Computed values

| crystal | case | theory | remark | result |
|---|---|---|---|---|
| amorphous GaZnO_x (Ga/Zn = 2/1) | Ga atom (with a share of the trapped electrons; neighbours O at 1.88, 1.88 and 1.89 Å; nearest metal Ga at 2.39 Å; 1.35 Å from the defect) at an O vacancy (charge 0; the missing O was bonded to 3 Ga; nearest metals Ga at 1.4 Å, Ga at 1.9 Å, Ga at 2.7 Å, Zn at 3.2 Å and Ga at 3.5 Å) | HSE06 on r2SCAN geometries | such values missed their lab check; a learned potential made the glass | NQCC C_Q for Ga-71 -20.5 MHz; quadrupolar asymmetry 0.41 |
| reaction Mo(PhEt)2* → Mo(PhEt)* + PhEt* on Mo(321) precovered with 5.4 CO per nm² | 1.67 nm² cell, PhEt: ethylbenzene | harmonic transition-state theory on optB88-vdW//rev-vdW-DF2 | the same calculation in rev-vdW-DF2 missed its lab check on clean surfaces' barriers; an adsorbate's ring lies on the surface, and has nearly left its metal; may be too fast, as any rise to the separated fragments isn't counted | base-10 logarithm of the forward reaction rate constant in s⁻¹ at 200 °C 8.7; base-10 logarithm of the forward reaction rate constant in s⁻¹ at 300 °C 9.4; base-10 logarithm of the forward reaction rate constant in s⁻¹ at 400 °C 10.0 |
| the reaction CH3OH* → CH3O* + H* on Ir(111) precovered with 1.9 acac per nm² | 1.61 nm² cell, acac: acetylacetonate | rev-vdW-DF2 | the barrier may be too high, as the path starts above the reactants' lowest state | O–H distance in the transition state, breaking bond 1.41 Å; absolute value of the transition-state imaginary frequency, frozen slab 997 cm^-1; Q_ads^TS (Bader, net) -0.22 e; E_ZPE(TS) − E_ZPE(IS) -0.21 eV |
| SiCl₃OH(a) → SiCl₂OH(a) + Cl(a) on the Si-terminated (110) face of Mo₅Si₃ | - | harmonic transition-state theory on RPBE//rev-vdW-DF2 | the reactant is unbound in this method, so this means little | base-10 logarithm of the forward reaction rate constant in s⁻¹ at 200 °C 2.8; base-10 logarithm of the forward reaction rate constant in s⁻¹ at 300 °C 4.5; base-10 logarithm of the forward reaction rate constant in s⁻¹ at 400 °C 5.6 |